Computed values

Crystal & Space group & System & Theory & I LVM energy (lowest of 3 modes, fixed host) [meV] & Energy quantum of the second-highest of the three localised iodine vibrations with the host held fixed [meV] & Highest of the three localised-mode energies of iodine (frozen host) [meV] \\
\hline
TiSi2 & Fddd & V_Ti–I complex, I with 4 Ti and 10 Si neighbors, one Si leaving its site to form the antisite Si_Ti & DFT-r2SCAN & 18 & 20 & 21 \\